Simulation summary

Q: What does HSE give for the neutral Se_{Hg} defect (site 5 of 6) in Hg6ZnSe3Te4 (space group Cm) (42-atom cell, from the pure elements) (remark: doubtful: it includes the strain energy of another functional's geometry)?
A: The formation energy E_f is 1.70 eV.

Task: estimate the GGA-PBEsol result for the (0001) surface of Ag3InGa3 (space group P63/mmc) (9.5 Å film).
Answer: WF 4.37 eV

Q: What does GGA-PBEsol give for barium manganese tetrafluoride (010) (space group Cmc21) (7.5 Å film) (remark: not the ground state)?
A: The maximum site-projected spin moment is 4.229 μB.

Q: What does GGA-PBEsol give for the (100) surface of CrB (space group Cmcm) (4.3 Å film)?
A: The theoretical band-gap energy is 0.00 eV.
As measured, bulk CrB (orthorhombic, Bf type, Cmcm) has a band gap of 0 eV (metallic, no gap).

Q: What does HSE06+D3(BJ) give for HfSn3S2Se6 (space group Pm)?
A: The theoretical width of the largest electronic gap close to E_F is 0.370 eV and the theoretical HOMO-LUMO energy gap ΔE_HL is 0.370 eV.

Task: estimate the vdW-DF3-opt1 result for the Ag_{Au} defect in Y5Ru2Au (space group Fmmm) (1 in 4).
Answer: density of states within about 0.4 eV of the Fermi energy 0.806 states/eV per atom

Task: estimate the WC result for CsMnVCl6 (11-20) (space group P312) (6.3 Å film).
Answer: maximum site-projected spin moment 4.585 μB

Task: estimate the HSE result for Sc4AsSe4 (110) (space group I4/m) (18.0 Å film).
Answer: WF 3.53 eV

Q: What does PET-OMAD-S (machine-learned potential) give for CuGe2As3 (010) (space group Imm2) (5.9 Å film)?
A: The surface energy γ is 0.67 J m-2.

Task: estimate the GGA-PBEsol result for the C_{N} defect (site 5 of 8) in Cr2TiNbN4 (space group P1) (1 in 16).
Answer: density of states within about 0.4 eV of the Fermi energy 0.426 states/eV per atom, spin polarization near the Fermi level -2.33 %, net spin magnetic moment per cell 0.101 μB and maximum site-projected spin moment 1.997 μB

Task: estimate the GGA-PBEsol result for the neutral V_{Cl} defect in a sheet of RuTlOCl4 (28-atom cell).
Answer: WF 6.32 eV

Q: What does r²SCAN+D3(BJ) give for RbBS3 (space group P21/c)?
A: The enthalpy of formation is -0.93 eV atom⁻¹.